DFT results

We ran HSE12s on the (100) surface plane of Cd3Zn2Se2Te3 (space group Imm2, no. 44) (8.7 Å thin film) and found that its calculated minimum direct band gap is 2.159 eV.
We ran HSE06 on the (11-20) surface plane of ScIn3GaN5 (space group R3m, no. 160) (3.4 Å thin film) and found that its calculated minimum direct band gap is 2.184 eV.
When a sheet of Ge2Bi2Se5 (space group P-3m1, no. 164) (1-layer-thick film) is calculated with HSE06, the calculated minimum direct band gap is 1.136 eV.
When the (001) surface plane of PbF3 (space group Fm-3m, no. 225) (18.0 Å thin film) is calculated with HSE06, the calculated minimum direct band gap is 4.053 eV.